DFT results

According to RPBE, the (110) facet of Al₃Fe₄ (space group I4/mmm, tetragonal) (slab: large) has a RPBE adsorption energy of H of -0.39 eV, a CH₃ adsorption energy (RPBE) of 0.85 eV and a DFT-RPBE adsorption energy of atomic hydrogen minus that of CH₃ of -1.24 eV.
According to r²SCAN, Al₅₃BiN₅₄ (space group R3, rhombohedral) has a net spin moment of 0.0 μ_B/atom.
At the r²SCAN level, the (01-12) facet of VAlO₃ (space group R-3, rhombohedral) shows a surface energy γ of 1.5 J m⁻².
According to r²SCAN, SnZn₁₂Mg₃S₁₆ (space group I-43m, cubic) has a net spin moment of 0.0 μ_B/atom.